Calculated properties

| Formula | Symmetry | Case | Functional | Remark | Hole effective mass (harmonic mean over directions) [m_e] |
|---|---|---|---|---|---|
| monoclinic LiYO2 | P21/c | -1.2% biaxial strain in the (001) plane | vdW-DF-cx | doubtful | 1.424 |
| Sr2HfTiO6 | P4/mmm | at 12 GPa | r2SCAN meta-GGA | doubtful | 1.188 |
| RbMg2BO3F2 | R32, rhombohedral | - | mBJ | - | 4.934 |
| ScAu2FeO4 | C2/m, monoclinic | - | r2SCAN meta-GGA | doubtful | 0.658 |
| InGaP2 | P3m1, trigonal | - | DFT (PBE) | - | 0.182 |
| CaSO4 | F-43m | +2% uniaxial strain along [111], other dimensions held | r2SCAN meta-GGA | doubtful | 4.159 |
| InAlSb2 | Cm, monoclinic | - | DFT (PBEsol) | - | 0.095 |
| CaAl2SnO6 | R32, rhombohedral | at 5 gigapascals | vdW-DF-cx | doubtful | 1.890 |
| CaCdSbI | Pmm2, orthorhombic | at 1 gigapascals | DFT (PBE) | doubtful | 1.988 |
| SnSi3O8 | P2/m, monoclinic | - | DFT (PBE) | - | 1.384 |
| BaSrZr2O6 | Amm2, orthorhombic | +2.4% (001) biaxial strain | r2SCAN meta-GGA | doubtful | 1.319 |
| GaB3N3As | Pmm2, orthorhombic | - | revPBE+D3(BJ) | doubtful | 0.399 |
| Ca2Mg2OF6 | Pmmn, orthorhombic | +1% (001) biaxial strain | DFT (PBEsol) | doubtful | 8.359 |
| NiPtF6 | R-3, rhombohedral | -0.75% (0001) biaxial strain | DFT-LDA | doubtful | 4.537 |
| LuTaO4 | P-4m2 | - | DFT-LDA | doubtful | 1.280 |
| Lu4Ti3O12 | R-3, rhombohedral | at 16 gigapascals | DFT (PBEsol) | - | 0.887 |